Calculated properties

At the GGA-PBEsol level, ScRhIrSi2 (space group P4/nmm) shows a heat of formation of -1.04 eV per atom.